First-principles data

r2SCAN meta-GGA gives Sr2Au2AsPO8 in Amm2 a theoretical VBM–CBM gap of 1.8 eV.